DFT results

[r²SCAN+D3(BJ)] ZrPt2Se6 (P-3m1) (remark: without LO-TO splitting): highest Γ-point phonon frequency = 269 1/cm
[PBEsol] rhombohedral Mg5STe4 (R3m) (remark: without LO-TO splitting): highest Γ-point phonon frequency = 360 1/cm